Computed values

Q: What does r2SCAN give for Si migration by the vacancy mechanism in AlN (P63mc) (wurtzite, on Al's site, paired with a vacancy of Al, charge -2)?
A: The 2D migration barrier in the (0 0 1) plane is 3.32 eV, the highest transition-state energy among solute hops is 3.32 eV and the activation barrier for 3D migration (upper bound) is 3.76 eV.

Task: estimate the HSE06 result for the Si–vacancy pair moving on the B sublattice in zinc-blende BN (F-43m, #216) (doubly negative).
Answer: migration barrier for 3D percolation 3.87 eV and highest transition-state energy among solute hops 1.29 eV

Task: estimate the r2SCAN result for B migration by the interstitial mechanism in HfZrO4 (ordered ferroelectric, charge -1) (remark: this method missed its lab check).
Answer: [0 0 1] migration barrier 1.51 eV

Q: What does HSE06 give for S migration by the vacancy mechanism in Al2O3 (R-3c) (corundum, on O's site, paired with a vacancy of O, charge +2)?
A: The migration barrier for 3D percolation is 2.29 eV and the highest transition-state energy among solute hops is 2.29 eV.

Q: What does HSE06 on a learned potential's paths give for V_Zn migration in β-ZnMoO4 (ion charge: 2, path: the easiest)?
A: The migration energy is 1.14 eV.

Task: estimate the RPA+ on HSE06's orbitals result for Zn migration by the interstitial mechanism in Si3N4 (β-phase, charge 0) (remark: In this method r2SCAN's two structures are level within 0.03 eV, so they probably aren't its own minimum and saddle, and its own barrier may be higher; this method missed its lab check).
Answer: [0 0 1] migration barrier 0.01 eV

Q: What does r2SCAN give for Pd_i migration in polar orthorhombic HfO2 (Pca21, #29) (doubly positive)?
A: The [0 0 1] migration barrier is 2.02 eV, the upper bound to the energy barrier for 2D migration in the (0 1 0) plane is 2.12 eV and the activation barrier for 3D migration (upper bound) is 3.79 eV.

Q: What does r2SCAN give for the Ag–vacancy pair moving on the Au sublattice in fcc Au (Fm-3m, #225)?
A: The migration barrier for 3D percolation is 0.54 eV, the highest transition-state energy among solute hops is 0.54 eV, the diffusion activation energy Q is 1.01 eV, the single-vacancy formation energy is 0.46 eV and the Eb (solute–vacancy, positive = attractive) is -0.01 eV.
Experiment gives Au (Fm-3m) an activation energy of diffusion of 168 kJ/mol (for Ag, vacancy mechanism).

Q: What does r2SCAN give for Au_i migration in ordered zinc-blende SiGe (F-43m, #216) (singly negative)?
A: The migration barrier for 3D percolation is 0.65 eV.

Task: estimate the r2SCAN result for Ni migration by the interstitial mechanism in Cu2O (cuprite, charge 0) (remark: At the highest saddle the closed shell isn't the lowest electronic state; this method missed its lab check).
Answer: migration energy Em for 3D transport 0.54 eV

Task: estimate the RPA+ on r2SCAN's orbitals result for the B–vacancy pair moving on the In sublattice in bixbyite In2O3 (triply negative) (remark: this method missed its lab check).
Answer: migration energy Em for 3D transport 2.29 eV

Task: estimate the HSE06 result for Ti_i migration in ordered crystalline InGaZnO4 (P2/m, #10) (net charge +4) (remark: In r2SCAN a form with the displaced host atom further from the guest, or the host further rearranged, lies up to 0.9 eV below the lowest compact form).
Answer: [0 1 0] migration barrier 1.54 eV

Task: estimate the r2SCAN result for H_i migration in zinc-blende ZnSe (singly positive) (remark: this method missed its lab check).
Answer: migration energy Em for 3D transport 0.54 eV

Task: estimate the RPA+ on r2SCAN's orbitals result for N migration by the vacancy mechanism in SiC (4H, on Si's site, paired with a vacancy of Si, charge +1) (remark: In r2SCAN a form with the empty site further from the guest, or the host further rearranged, lies up to 0.9 eV below the lowest compact form; In r2SCAN the search met a form with two or more host atoms on other elements' sites, 7.3 eV under the path's top; The program warned of excitonic_instability at the lowest form or on the highest hop, so an electronic state may not be the lowest; At the highest saddle the closed shell isn't the lowest electronic state; r2SCAN's gap at that k-point is only 0.19 eV in one structure, and the RPA is unsure at small gaps; this method missed its lab check).
Answer: migration energy barrier Em within the (0 0 1) plane 6.60 eV

Q: What does r2SCAN on a learned potential's paths give for Zn_i migration in ZnAl2O4 spinel (Fd-3m, #227) (ion charge: 2, path: the easiest)?
A: The migration energy is 0.31 eV.

Task: estimate the HSE06 result for F_i migration in bixbyite Y2O3 (Ia-3, #206) (singly negative).
Answer: migration barrier for 3D percolation 1.88 eV

Q: What does RPA+ on HSE06's orbitals give for V migration by the interstitial mechanism in SiO2 (α-quartz, charge +2, unpaired electrons: 3) (remark: this method missed its lab check)?
A: The [0 0 1] migration barrier is 0.42 eV.

Task: estimate the RPA+ on r2SCAN's orbitals result for Ga migration by the interstitial mechanism in ZnTe (zinc-blende, charge +1) (remark: this method missed its lab check).
Answer: migration energy Em for 3D transport 1.18 eV

Q: What does r2SCAN give for Na_i migration in α-quartz GeO2 (P3121, #152) (singly positive) (remark: 1 of the search's elastic bands or relaxations gave no result, which could hide a lower path)?
A: The [0 0 1] migration barrier is 0.09 eV and the activation barrier for 3D migration (upper bound) is 1.31 eV.

Task: estimate the r2SCAN result for the N–vacancy pair moving on the O sublattice in monoclinic ZrO2 (singly negative) (remark: this method missed its lab check).
Answer: [0 1 0] migration barrier 2.69 eV

Task: estimate the r2SCAN result for Zn_i migration in rutile TiO2 (P42/mnm, #136) (doubly positive).
Answer: [0 0 1] migration barrier 0.06 eV and activation barrier for 3D migration (upper bound) 1.11 eV

Q: What does CCSD(T) embedded in RPA+ give for interstitial vanadium diffusion in rutile SnO2 (triply positive, unpaired electrons: 2) (remark: this method missed its lab check)?
A: The [0 0 1] migration barrier is 0.89 eV.

Q: What does RPA+ on r2SCAN's orbitals give for Na_i migration in bulk 2H-WSe2 (singly positive) (remark: r2SCAN's barrier changed by -0.11 eV from the smaller supercell to the larger, so it may not be converged in the cell's size; this method missed its lab check)?
A: The migration energy barrier Em within the (0 0 1) plane is 1.19 eV.

Q: What does HSE06 give for Si_i migration in zinc-blende ZnS (F-43m, #216) (net charge +4) (remark: In r2SCAN a form with the displaced host atom further from the guest, or the host further rearranged, lies up to 0.5 eV below the lowest compact form)?
A: The migration barrier for 3D percolation is 2.34 eV.